Simulation summary

Ti6GaN, slab cut parallel to the (11-20) plane, about 12 Å thick (on the ordered crystal's own axes), with Zr for the outermost Ti / DFT-PBEsol / N(E) within ~0.2 eV of EF: 1.221 states/eV per atom
LaPdAuAg (11-20) surface in R3m, 6.9 Å film / DFT-HSE06 / N(E) within ~0.2 eV of EF: 0.406 states/eV per atom
LiSr2RuO6 (100) surface in I4/m, 8.2 Å film / DFT-PBEsol / N(E) within ~0.2 eV of EF: 0.468 states/eV per atom / spin polarization ratio near the Fermi energy: 75.86 % / largest local magnetic moment (spin contribution): 0.843 Bohr magnetons
Sc2IrAg (110) surface in Fm-3m, 4.6 Å film / HSE12s+SOC / N(E) within ~0.2 eV of EF: 0.627 states/eV per atom
Y2Hf2N3 (010) surface in C2/m, 8.4 Å film / HISS / N(E) within ~0.2 eV of EF: 0.383 states/eV per atom
YAg2Al (110) surface in Fm-3m, 7.1 Å film / r²SCAN+rVV10 / N(E) within ~0.2 eV of EF: 0.534 states/eV per atom
BaMgSnAs2 in Cmc21, (100) surface, 6.8 Å film / WC / N(E) within ~0.2 eV of EF: 0.266 states/eV per atom
IrRhZnSn (110) surface in F-43m, 4.4 Å film / TM (remark: doubtful) / N(E) within ~0.2 eV of EF: 0.668 states/eV per atom
IrNiSe4 in C2/m, 2D sheet, 3 layers / rVV10 / N(E) within ~0.2 eV of EF: 0.616 states/eV per atom
Zr2TiSe3Te3 in Cm, 2D sheet, 2 layers / r²SCAN+D3(BJ) / N(E) within ~0.2 eV of EF: 0.203 states/eV per atom
Mn2IrAl in F-43m, (110) surface, 4.1 Å film / DFT (LDA) / N(E) within ~0.2 eV of EF: 0.714 states/eV per atom / spin polarization ratio near the Fermi energy: -17.55 % / largest local magnetic moment (spin contribution): 4.092 Bohr magnetons
CaMgAgGa in F-43m / DFT-r2SCAN / N(E) within ~0.2 eV of EF: 0.445 states/eV per atom / mean Fermi velocity ⟨vF⟩: 7.598 10⁵ m/s